Crystal & Space group & System & Method & Remark & Result \\
\hline
C$_{4}$Si$_{3}$Ti & R3m & - & LAK & - & theoretical E$_{g}$ 1.5 eV \\
RuPdGa$_{2}$ intermetallic & Fm-3m & - & HSE06 & - & average volume per atom 14 Å³/atom \\
TaRh & P4/mmm & - & HSE06 & - & density of states N(E) averaged over approximately E$_{F}$ ± 0.2 eV 0.634 states/eV per atom; average band velocity magnitude at E$_{F}$ 7.352 10⁵ m/s; modulus of rigidity (Hill average) 91.10 GPa; Young's modulus (Voigt–Reuss–Hill average) 245.0 GPa; elastic constant C$_{11}$ 404.6 GPa; elastic constant C$_{12}$ 178.8 GPa \\
copper indium aluminum oxide Cu$_{2}$InAlO$_{4}$ & P2/m & - & LDA & - & compression modulus 170 GPa \\
CdIn2SiO6 & R-3 & - & AM05 & - & theoretical E$_{g}$ 1.1 eV \\
hexagonal-diamond germanium & P6$_{3}$/mmc & lonsdaleite-type starting structure & HSE06 & - & theoretical smallest valence-to-conduction band gap at the same k-point 0.496 eV \\
LiZnPtSn intermetallic & F-43m & - & r2SCAN & - & theoretical E$_{g}$ 0.0 eV \\
tin nickel fluoride Sn$_{2}$NiF$_{6}$ & P-3 & - & LDA & doubtful: it includes the strain energy of another functional's geometry & formation energy -2.1 eV per atom \\